First-principles data

[SevenNet-0 (machine-learned potential)] RbIF2 (C2/m): volume per atom = 29.5 Å^3/atom
[PET-OMat-S (machine-learned potential)] TaPtGe (P21/m) (remark: without LO-TO splitting): highest Γ-point phonon frequency = 230 cm-1
[HSE06+D3(BJ)] TiSn2Se6 (C2/m, No. 12), uniaxial strain ε = -1.2% along [010]: computed energy gap = 0.47 eV
[PBEsol] CsNaCdS2 (I-4m2): bulk elastic modulus = 24 GPa